First-principles data

At the rSCAN level, monoclinic Al2O3(010) [P21/c] (18.0 Å thick) (remark: doubtful: it includes the strain energy of another functional's geometry) shows a surface energy of 1.38 J/m2. Measurements on Al2O3 (phase not stated) find a mean surface energy of 0.905 J/m² (face).
At the TM level, tetragonal ScBaSi(100) [P4/nmm] (9.5 Å thick) (remark: doubtful: it includes the strain energy of another functional's geometry) shows a surface energy of 0.99 J/m2.
According to r2SCAN, orthorhombic CoNb(010) [Pnma] (5.9 Å thick) has a surface energy of 2.71 J/m2.
At the PBEsol+D3(BJ) level, monoclinic SnRbCl3(100) [P21/m] (10.9 Å thick) (remark: doubtful: it includes the strain energy of another functional's geometry) shows a surface energy of 0.21 J/m2.
According to PBEsol, monoclinic Ga2AgPd8(110) [C2/m] (7.6 Å thick) has a surface energy of 1.76 J/m2.
At the vdW-DF2 level, monoclinic AuTlI6(110) [C2/m] (12.9 Å thick) (remark: doubtful: it includes the strain energy of another functional's geometry) shows a surface energy of 0.14 J/m2.
At the HSE06 level, monoclinic BaH4O2Br2(001) [C2/c] (3.8 Å thick) shows a surface energy of 0.17 J/m2.
At the PET-OMAD-S (machine-learned potential) level, hexagonal ordered Sc2Ga0.5Al0.5N(11-20) [P-6m2] (4.8 Å thick) shows a surface energy of 1.67 J/m2.
At the HSE06 level, the (110) surface of Sr4Mg5La [P4/mmm] (8.6 Å film) (remark: doubtful: it includes the strain energy of another functional's geometry) shows a surface energy of 0.55 J/m2.
At the optB88-vdW level, monoclinic SnK2Br4(100) [C2/m] (12.4 Å thick) (remark: doubtful: it includes the strain energy of another functional's geometry) shows a surface energy of 0.25 J/m2.
According to r2SCAN, tetragonal TaTiMg(110) [P4/nmm] (9.2 Å thick) has a surface energy of 1.76 J/m2.
At the LDA level, orthorhombic NbLaO4(110) [Cmc21] (7.6 Å thick) (remark: doubtful: it includes the strain energy of another functional's geometry) shows a surface energy of 1.06 J/m2.